Computed values

Within HSE06, K2NiF4-type calcium orthogermanate is found to have a computed smallest direct gap of 5.70 eV.